First-principles data

Q: What does transition-state theory on r2SCAN+rVV10 give for the reaction O-H* + RuCp2 → O-Ru(C5H5)* + CpH (RuCp2 = bis(cyclopentadienyl)ruthenium) at a full inhibitor layer of acetic acid (bound by AcOH + OH* → C2H3O2* + H2O; 3.4 per nm²), less one molecule per cell, on amorphous SiO2 with 4.1 OH per nm² (1.45 nm² cell, gas at 10 Pa) (remark: not checked against measurements; one patch of a glass that a learned potential made; the slab has a lower form; with estimated vibrations)?
A: The log10 of the net rate per site in s⁻¹, ignoring competing reactions (150 °C) is -21.1, the log10 of the net rate per site in s⁻¹, ignoring competing reactions (250 °C) is -17.2 and the log10 of the net rate per site in s⁻¹, ignoring competing reactions (350 °C) is -14.6.